Calculated properties

Q: What does WC give for K incorporated on the Sr sublattice in CsSrCO3F (space group Amm2, #38) (1 in 4)?
A: The net spin moment of the cell is 1 μB and the largest spin moment on one atom is 0.119 μB.

Task: estimate the DFT-r2SCAN result for Mg3CdHgSeTe4 (space group Cm, #8).
Answer: transverse speed of sound in a polycrystal 1.686 km/s and elastic Debye temperature 175.8 K

Q: What does TM give for the (001) surface of RuAl3 (space group P42/mnm, #136) (9.8 Å film)?
A: The work function is 3.95 eV.

Task: estimate the vdW-DF2 result for Y2Sc4InGaC2 (space group I4/mmm, #139).
Answer: highest zone-centre vibration of the computed cell 500.3 cm⁻¹, Poisson's ratio (Hill average) 0.191, longitudinal speed of sound in a polycrystal 6.156 km/s, transverse speed of sound in a polycrystal 3.804 km/s and elastic Debye temperature 452.9 K

Q: What does DFT-r2SCAN give for the (101) surface of MgY8S4 (space group I4/m, #87) (7.3 Å film) (remark: doubtful: it includes the strain energy of another functional's geometry)?
A: The surface energy is 1.18 J/m².

Task: estimate the DFT-PBEsol result for a (001) film of TiNiAl2 (about 12 Å thick (on the ordered crystal's own axes), with Ag for the outermost Al).
Answer: density of states within about 0.2 eV of the Fermi level 0.601 states/eV per atom

Task: estimate the OFR2 result for ZrCoHg (space group P-62m) (remark: doubtful: it includes the strain energy of another functional's geometry).
Answer: formation energy -0.12 eV per atom

Q: What does DFT-PBEsol give for Ba2MgZnGe2 (space group C2/m, #12)?
A: The computed band gap is 0.00 eV.

Task: estimate the DFT (LDA) result for the (010) surface of Be2ZnSe3 (space group Cc, #9) (16.9 Å film).
Answer: computed smallest direct gap 2.755 eV

Q: What does MACE-MPA-0 (machine-learned potential) give for MoSn2O6 (space group P42/mnm)?
A: The elastic constant C44 is 72.49 GPa, the Poisson's ratio (Hill average) is 0.325, the longitudinal speed of sound in a polycrystal is 6.678 km/s, the transverse speed of sound in a polycrystal is 3.404 km/s and the elastic Debye temperature is 489.4 K.

Q: What does DFT-PBEsol give for a (110) film of CoPtCuAl5 (about 8 Å thick)?
A: The net magnetic moment is 0.00 μB per atom.

Task: estimate the DFT-r2SCAN result for a neutral Nb interstitial in Ti3NbN (space group Pm-3m) (35-atom cell).
Answer: largest shift of a host atom 1.082 Å

Q: What does DFT-r2SCAN give for a neutral Mg-on-Zn antisite defect (site 2 of 3) in MgHgZn3Te5 (space group Cm, #8) (30-atom cell)?
A: The mean outward shift of the defect site's first shell of neighbours is 0.106 Å and the largest shift of a host atom is 0.110 Å.

Q: What does DFT-PBEsol give for the (110) surface of Pd2In (space group C2/m) (14.7 Å film)?
A: The density of states within about 0.2 eV of the Fermi level is 0.348 states/eV per atom.

Task: estimate the DFT-r2SCAN result for Cl incorporated on the S sublattice in MgCu2SiSSe3 (space group Cm, #8) (1 in 4).
Answer: net spin moment of the cell 0.998 μB and largest spin moment on one atom 0.244 μB

Task: estimate the DFT-r2SCAN result for Fe2Pt4Pd3 (space group C2/m, #12).
Answer: density of states within about 0.2 eV of the Fermi level 0.740 states/eV per atom, spin polarisation near the Fermi level -33.13 % and largest spin moment on one atom 3.438 μB

Q: What does r2SCAN+D4+SOC give for the (001) surface of RbAuCdS2 (space group Pcca) (10.4 Å film) (remark: doubtful: it includes the strain energy of another functional's geometry)?
A: The surface energy is 0.65 J/m².

Q: What does DFT (LDA) give for Fe substituting for Pt in Pt6Ga8Ge (space group R-3) (1 in 12)?
A: The density of states within about 0.4 eV of the Fermi level is 0.260 states/eV per atom.

Q: What does r2SCAN+D3(BJ) give for a neutral native Te interstitial in Hf3S2Se3Te (space group Cm, #8) (27-atom cell, from the pure elements)?
A: The formation energy is 2.63 eV.

Q: What does HISS give for the (11-20) surface of Li3CuCl4 (space group R3m) (9.5 Å film)?
A: The electron affinity is 1.91 eV.

Task: estimate the DFT-PBEsol result for Cd incorporated on the Ag sublattice in TiMo5IrAg (space group Pmm2, #25) (1 in 4).
Answer: density of states within about 0.4 eV of the Fermi level 0.992 states/eV per atom

Q: What does r2SCAN+SOC give for KZrTe2 (space group R3m, #160)?
A: The density of states within about 0.2 eV of the Fermi level is 0.599 states/eV per atom and the mean Fermi velocity is 3.739 10⁵ m/s.

Q: What does rVV10 give for Sn2SeSTe2 (space group Pm, #6)?
A: The density of states within about 0.4 eV of the Fermi level is 0.292 states/eV per atom and the energy of mixing from SnSTe and SnSeTe in the P21/m structure is 1.409 meV/atom.

Task: estimate the DFT-HSE06 result for the (10-10) surface of NaIrS2 (space group P-3m1, #164) (9.4 Å film).
Answer: computed band gap 0.87 eV

Task: estimate the DFT-PBEsol result for Al7P4As3 (space group R3).
Answer: hole mass (harmonic mean over directions) 0.302 m_e, shear modulus (Hill average) 42.96 GPa, Young's modulus (Hill average) 109.4 GPa, elastic constant C11 146.1 GPa, elastic constant C12 52.12 GPa and elastic constant C13 43.12 GPa

Q: What does OFR2 give for Ge3Sn4Si (space group I-42m)?
A: The computed band gap is 0.00 eV.

Q: What does DFT-r2SCAN give for Ti incorporated on the Zr sublattice in HfZr2NbN4 (space group P4/mmm, #123) (1 in 8)?
A: The substitution energy is 0.16 eV.

Task: estimate the DFT-HSE06 result for a neutral vacant Ca site in Ca3GeN3 (space group R-3, #148) (28-atom cell).
Answer: mean outward shift of the defect site's first shell of neighbours 0.204 Å and largest shift of a host atom 0.551 Å

Q: What does optB86b-vdW give for Ag substituting for Si in Pt2Si (space group I4/mmm) (1 in 8)?
A: The density of states within about 0.4 eV of the Fermi level is 0.290 states/eV per atom.

Task: estimate the DFT (LDA) result for neutral O in an interstitial position in ordered GaP0.375As0.625 (space group R3m, #160) (48-atom cell).
Answer: computed widest gap near the Fermi level 0.638 eV and computed gap between filled and empty levels 0.638 eV

Q: What does DFT-r2SCAN give for ScZr2Co (space group Pnma, #62)?
A: The density of states within about 0.4 eV of the Fermi level is 1.030 states/eV per atom.

Q: What does PBEsol+DMFT give for S incorporated on the O sublattice (site 3 of 3) in LaFe3B4O12 (space group R32, #155) (4.17% S) (remark: not the ground state)?
A: The largest lasting moment of a d shell in the paramagnet is 4.751 μB and the largest instantaneous moment of a d shell is 4.774 μB.